Calculated properties

crystal, symmetry, theory, remark, "energy of mixing ΔE_mix (reference states: SnO2 and WO2, both in space group P42/mnm) [meV/atom]"
SnW3O8 (tin tungsten oxide), Immm, GGA-PBE, doubtful: the cell and its end members may not have kept one structure, 94.57
SnWO4 (tin tungsten oxide), I41md, GGA-PBEsol, doubtful: the cell and its end members may not have kept one structure, 107.6